HSE06-D3(BJ)//r²SCAN+rVV10 predicts that the etch step (*CH2)(*O)2SiF + H2O(g) → (*CH2)(*O)SiF(OH) + *OH (H2O breaking the Si-O back bond; CH2 in place of one of the site's O neighbours) on (101)-oriented α-cristobalite SiO$_2$ with 4.9 single surface silanol groups per square nanometer (cell area 1.63 nm²) (remark: not checked against measurements) has a reactant adsorption energy (negative if bound) of -0.62 eV, an energy change on forming the product from the separated reactants of 0.00 eV and a net energy change from non-interacting reactants to product at the preferred site among those tested of -0.08 eV.

ωB97M-V/SMD//B3LYP-D4 gives the aqueous cleavage of the Si-N bond of Si(OSiH3)3-NHSiH3 (a cluster model of silicon oxynitride) by acid hydrolysis with H3O⁺ (3 further explicit waters, etchant at 1 mol/L, associative path) (remark: this method missed its lab check; ωB97M-V's Si-N barriers are far below those from measured etch rates) a gas-phase electronic contribution to the activation free energy at 25 °C of -75.2 kJ/mol, an implicit solvation contribution to the free energy barrier at 25 °C of 49.7 kJ/mol, a zero-point vibrational energy (ZPVE) contribution to the Gibbs energy of activation at 25 °C of 17.6 kJ/mol, a thermal enthalpy contribution to ΔG‡ at 25 °C of -3.4 kJ/mol and an entropic contribution (−TΔS‡) to the Gibbs free energy of activation at 25 °C of 64.5 kJ/mol.

LAK on r²SCAN geometries gives an In atom (bonded to 5 O; 3.45 Å from the defect) at an O vacancy holding two H (charge 0; as two H on metals; the missing O was bonded to 1 In and 3 Ga; nearest metals Ga at 2.1 Å, Ga at 2.1 Å, In at 2.3 Å, Ga at 2.8 Å and In at 3.5 Å) in amorphous indium gallium oxide with an atomic In:Ga ratio of 1:5 (remark: such values missed their lab check, which had only other elements; a learned potential made the glass) an indium-115 quadrupolar coupling C_Q of 288 MHz.

RPBE on rescaled r²SCAN geometries predicts that an unsupported (110) film with a thickness of 0.2 nm, made of intermetallic NiAl (Pm$\bar{3}$m, no. 221) (thickness 1 ML, temperature 300 K, current direction [1$\bar{1}$0]) (remark: not checked against measurements) has a ballistic conductance per unit width for a Fermi level shift of -0.2 eV of 3.19 G₀/nm, a ballistic conductance per unit width for a Fermi level shift of -0.1 eV of 4.06 G₀/nm, a ballistic conductance per unit width for a Fermi level shift of +0.1 eV of 4.27 G₀/nm and a ballistic conductance per unit width for a Fermi level shift of +0.2 eV of 4.35 G₀/nm.

PBEsol ΔSCF on r²SCAN+rVV10 geometries predicts that chlorinated rutile TiO2(110), with 2.6 terminal Cl and 2.6 bridging Cl per nm² (remark: its lab check passed, but had no case like this) has an interior O 1s BE (depth ≈ 6 Å, vs. E$_{vac}$, one-point calibration to experiment) of 536.53 eV.

HSE06 gives the fluorine-fluorine pair (F$_{O}$–F$_{i}$) in monoclinic HfO$_2$ (charge +1, spin 1/2, on the O site with 3 Hf at a mean 2.08 Å, about C1 symmetry, nucleus: O with 1 F at 2.13 Å, 3 Hf at 2.16 to 2.22 Å and 1 O at 2.22 Å, with the most spin) (remark: a lower, rearranged state exists) a PAW-sphere p spin population of the atom of 0.605 electrons.

harmonic transition-state theory on r²SCAN+rVV10//rev-vdW-DF2 predicts that the reaction Hf(N(CH3)2)(NH2)* → Hf(HN(CH3)2)(NH)* on Hf/N-terminated HfN(100) (remark: the same calculation in rev-vdW-DF2 missed its lab check on barriers; the program warned about an electronic state) has a log10(k$_f$/s⁻¹) at 200 °C of -8.2, a log10(k$_f$/s⁻¹) at 300 °C of -4.3, a log10(k$_f$/s⁻¹) at 400 °C of -1.5 and a log10 of the reverse rate constant in s⁻¹ at 300 °C of 5.6.

ωB97M-V/C-PCM//B3LYP-D4 gives the splitting of ZrF$_3$-OZr(OH)$_3$ (ZrO$_2$ model cluster) at the Zr–O bond by H$_2$O$_2$ (its O–O bond remaining unbroken) under aqueous conditions (alternative path (not the lowest found) with the incoming ligand adding to the metal first, 3 extra explicit waters, 1 M etchant) (remark: this method missed its lab check; the metal has fewer neighbors than in many solids, so may react far more easily than its film; the metal may hold too few waters; ωB97M-V's barriers on metals are below measured ones; forms with a further bridge, which can be much lower, were left out) a Gibbs energy of activation at 25 °C taken as the largest increase from the reactants or any preceding minimum of 57.7 kJ/mol.

HSE06 predicts that beta-SiC has a C self-force constant (same in all directions) of 26.1 eV/Å².

PBEsol predicts that wurtzite AlN with Sr on 12.5% of the cation sites and Si on 12.5% of the cation sites (stress-free, one quasi-random Al36Sr6Si6N48 cell) (remark: the same calculation in r2SCAN+rVV10 missed its lab check) has an ε$_∞$ perpendicular to c of 5.03 and a high-frequency relative permittivity ε$_∞$ along c of 5.12.

LDA + Kubo-Greenwood on PBEsol geometries gives randomly distributed substitutional P on Mo sites in Mo (Im$\bar{3}$m, no. 229) (concentration of 3.0 per 100 host sites, no thermal vibrations, isotropic average) (remark: not checked against measurements) an electrical resistivity in the T → 0 limit of 22.5 μΩ-cm and a specific residual resistivity of the defects ρ$_0$/c of 7.5 μΩ cm per % of sites.

RPBE ΔSCF on r²SCAN+rVV10 geometries predicts that a surface W atom (bonded to 10 W, and to N of the adsorbate; 0.2 Å above the adsorbate-free surface's top heavy atom; one of 3 alike) beside intact adsorbed Hf(NMe2)4 on bare W(110) surface (adsorbate coverage of 0.88 per nm²) (remark: its lab check passed, but had no case like this; at best metastable, as a reacted form is lower) has a binding energy of the W 4f7/2 photoemission line (zero at the Fermi level, calibrated using one measured line) of 31.27 eV and a W 4f7/2 chemical shift referenced to the substrate's own W 4f7/2 line of -0.12 eV.

B2GP-PLYP-D3(BJ)//ωB97X-D3(BJ) predicts that the gas-phase DEA channel SiF$_2$(OSiH$_3$) + e⁻ → SiF$_2$ + SiH$_3$O⁻ (remark: not checked against measurements) has a thermochemical reaction threshold ΔE(0 K) of 0.54 eV.

HSE06 gives a sodium-for-gallium substitution (NaGa) in hexagonal GaN (most stable configuration of each charge state) (remark: not checked against measurements) a minimum eigenvalue of the elastic dipole tensor P(q = -1), electron chemical potential at the VBM (positive for a defect that expands the host) of 8.7 eV, a P$_2$ (principal elastic dipole components ordered P$_1$ ≤ P$_2$ ≤ P$_3$, positive = expansive), q = -1, E$_F$ = E$_{VBM}$ of 11.1 eV and a maximum eigenvalue of the elastic dipole tensor P$_{ij}$ for q = -1 and E$_F$ = E$_{VBM}$ (positive = expansive) of 11.7 eV.

LAK on r²SCAN geometries gives an O atom (bonded to 3 In and 1 Ga; 3.89 Å from the defect) at interstitial H (charge +1; as a hydroxyl; nearest metals Zn at 2.3 Å, Ga at 2.4 Å, Zn at 2.4 Å, In at 2.6 Å and Zn at 2.7 Å) in InGaZnO$_4$ quenched into the amorphous state at 3 K ps⁻¹ (remark: such values missed their lab check; a learned potential made the glass) a ¹⁷O quadrupole coupling C_Q (eQV_zz/h) of -2.82 MHz.

ωB97M-V/SMD//B3LYP-D4 gives OH⁻ attack in aqueous solution that breaks the Si–Si bond of SiF-Si below the dimer of a nine-atom Si(100) cluster passivated with hydrogen (3 additional explicit H₂O, etchant at 1 mol L⁻¹, associative reaction path) (remark: this method missed its lab check; the change with temperature is unreliable) a Gibbs energy of activation at 80 °C taken as the largest increase from the reactants or any preceding minimum of 49.0 kJ/mol and a log10 of the pseudo-first-order Eyring rate constant per bond in s⁻¹ at 80 °C and 1 mol/L etchant of 5.6.